Simulation summary

At the hybrid DFT (HSE06) level, a Si dangling bond (backed by three O) with As in place of the Si near the interface of SiO2 on Si(110) (a-SiO2 side of interface 2, d = 4.3 Å) (remark: one site in one model; shallow levels aren't counted) shows a thermodynamically stable charge state across the entire band gap of Si of 0.00 e.
According to HISS, near-interface O vacancy in Si4O5N2/Si(001) (site in the amorphous Si4O5N2 film, 4.8 Å off interface 2, CN = 2 (Si)) (remark: one site in one model; shallow levels aren't counted) has a thermodynamically stable charge state across the entire band gap of Si of 0.00 e.